(101) surface of α-cristobalite SiO2 with a single-silanol density of 4.9 nm⁻², O atom (in C4H10AlO4; bonded to 2 O) of the adsorbed product of the step O-AlMe(OiPr)* + O3 → O-Al(OiPr)(CH2-OOOH)* (earlier: AlMe2(OiPr) monomer binds at O-H and loses Me as CH4), coverage = 0.61/nm2 by PBEsol ΔSCF on r2SCAN+rVV10 geometries (remark: its lab check passed, but had no case like this; the product may have lower forms; less sure, as electrons probably drifted into a level that the hole pulls down) => O 1s binding energy (referenced to the vacuum level of the adsorbate-free surface, calibrated to one measured line) 541.15 eV, XPS chemical shift of O 1s from the substrate component 3.21 eV
hydroxylated α-Al2O3(0001), with 15.3 bridging OH per nm², surface O atom (bonded to H and 2 Al; accepting an H bond from O; level with the surface's top heavy atom; one of 21 alike) by PBEsol ΔSCF on r2SCAN+rVV10 geometries => vacuum-referenced O 1s core-level binding energy calibrated against one experimental peak 535.90 eV, XPS chemical shift of O 1s from the substrate component 1.56 eV
bare monoclinic HfO2(-111), surface O atom (bonded to H and 2 Hf; donating an H bond to S; 0.1 Å above the adsorbate-free surface's top heavy atom) beside reacted EtSH (split into C2H5S (on Hf) and H (on O)), coverage 0.76 per nm² by r2SCAN ΔSCF on r2SCAN+rVV10 geometries (remark: its lab check passed, but had no case like this; other products may be lower) => O 1s binding energy (referenced to the vacuum level of the adsorbate-free surface, calibrated to one measured line) 536.84 eV, XPS chemical shift of O 1s from the substrate component 1.35 eV, initial-state O 1s chemical shift referenced to the substrate signal 0.38 eV, final-state term of ΔE_B(O 1s) relative to the substrate peak 0.97 eV